Computed values

1. BaPdBi2O6 [R3]: r²SCAN energy of formation -1.36 eV/atom